Calculated properties

Formula	Symmetry	Case	Theory	Remark	Result
demicheleite-(Cl) (bismuth thiochloride)	Pnma, orthorhombic	Mg_Bi, doped with 25% magnesium	SCAN+rVV10	-	net spin moment of the cell 1 μB; largest spin moment on one atom 0.410 μB
ilmenite nickel titanium trioxide	-	Au_Ti, sublattice concentration 1/8	LDA+U	-	net spin moment of the cell 15 μB; largest spin moment on one atom 1.690 μB
γ-gallium monoselenide	-	Zn_Se (site 2 of 2), sublattice concentration 1/14	DFT-LDA	doubtful: the moment doesn't fit the electron count, so bands are partly filled on this k-mesh	net spin moment of the cell 1.826 μB; largest spin moment on one atom 0.206 μB
zinc-blende ZnS	F-43m	Co substituting for Zn, 6.25% Co	r2SCAN meta-GGA	-	net spin moment of the cell 3 μB; largest spin moment on one atom 2.417 μB
V2Pt2SSe7	Pm	neutral S-on-Se antisite (site 7 of 7), 24-atom cell	HSE06+D3(BJ)	-	net spin moment of the cell 4 μB; largest spin moment on one atom 1.368 μB
FeSeS	P213	neutral Se vacancy, 24-atom cell	AM05	-	net spin moment of the cell 0.088 μB; largest spin moment on one atom 0.050 μB
In8PAs3Sb4	Pm, monoclinic	neutral V_Sb (site 4 of 4), 32-atom simulation cell	r2SCAN+D3(BJ)-ATM	doubtful	net spin moment of the cell 0.398 μB; largest spin moment on one atom 0.046 μB
wurtzite magnesium telluride	-	Fe_Mg, sublattice concentration 1/24	WC	-	net spin moment of the cell 4 μB; largest spin moment on one atom 3.377 μB
ScIn2Ga2N5	R3m, rhombohedral	Cd_Ga (site 1 of 2), sublattice concentration 1/6	MS-PBEl	-	net spin moment of the cell 0.996 μB; largest spin moment on one atom 0.351 μB
Ag6SiSO8	I41/amd, tetragonal	Se_Ag (5-fold site), sublattice concentration 1/12	AM05	-	net spin moment of the cell 1 μB; largest spin moment on one atom 0.272 μB
Sc2Mn2O7	Fd-3m, cubic	Y_Sc, sublattice concentration 1/8	TM	-	net spin moment of the cell 24 μB; largest spin moment on one atom 2.778 μB
L12-ordered Fe3Pt	-	Sb_Pt, sublattice concentration 1/8	BEEF-vdW	doubtful	net spin moment of the cell 63.54 μB